DFT results

[GGA-PBE] rock-salt strontium telluride, -0.8% biaxial strain in the (001) plane (remark: without LO-TO splitting): highest-frequency Γ mode without LO–TO splitting = 121 cm⁻¹
[SevenNet-l3i5 (machine-learned potential)] Pb3Si2C (I-4m2) (remark: without LO-TO splitting): highest-frequency Γ mode without LO–TO splitting = 385 cm⁻¹
[non-SCC DFTB+LJ (tight binding)] MoS₂ (molybdenum disulfide), atomically thin sheet, +3% uniaxial strain along a shortest lattice vector, other dimensions held (remark: without LO-TO splitting): highest-frequency Γ mode without LO–TO splitting = 713 cm⁻¹
[SevenNet-l3i5 (machine-learned potential)] ordered Ta₀.₅Nb₀.₅N (Imm2) (remark: without LO-TO splitting): highest-frequency Γ mode without LO–TO splitting = 484 cm⁻¹
[PET-OMAD-S (machine-learned potential)] ordered Si₀.₁₂₅Ge₀.₈₇₅ (P-43m), +1.6% biaxial strain in the (111) plane (remark: without LO-TO splitting): highest-frequency Γ mode without LO–TO splitting = 366 cm⁻¹
[EAM (force field)] Ti-W compound TiW (Cmmm) (remark: without LO-TO splitting): highest-frequency Γ mode without LO–TO splitting = 285 cm⁻¹
[MACE-MPA-0 (machine-learned potential)] Sn₄GeSiO₈ (P3m1) (remark: without LO-TO splitting): highest-frequency Γ mode without LO–TO splitting = 824 cm⁻¹
[GGA-PBEsol] ordered Zr₀.₅Ti₀.₅N (P4/mmm), -2.4% biaxial strain in the (001) plane (remark: without LO-TO splitting): highest-frequency Γ mode without LO–TO splitting = 653 cm⁻¹